DFT results

At the PBE0-D3(BJ)/SMD//B3LYP-D4 level, OH⁻ attack on an Al(OH)F(H2O)-NHAl(OH)2(H2O) cluster representing AlN with Al–N bond rupture in aqueous medium (3 extra explicit H2O, [etchant] = 1 M, hydrolysis pathway) (remark: this method missed its lab check; the metal has fewer neighbors than in many solids, so may react far more easily than its film; the metal may hold too few waters; ωB97M-V's barriers on metals are below measured ones; forms with a further bridge, which can be much lower, were left out) shows a Gibbs energy barrier at 25 °C (largest rise from the reactants or any minimum reached first) of 49.0 kJ/mol and a log10 of the Eyring rate per bond in s⁻¹ (25 °C, 1 mol/L of etchant) of 4.2.
At the r2SCAN+rVV10 level, initially bare rutile SnO2(110), after adsorbing 4.7 HF per nm² (1.29 nm² cell) (remark: sensitive to the slab's thickness) shows a mean Bader charge before the modification (surface Sn bonded to 1 F of the added atoms) of 2.53 e, a mean Bader charge after the modification (surface Sn bonded to 1 F of the added atoms) of 2.64 e, a mean length of the intact back bonds to O before the modification (surface Sn bonded to 1 F of the added atoms) of 2.035 Å and a mean length of the intact back bonds to O after the modification (surface Sn bonded to 1 F of the added atoms) of 2.077 Å.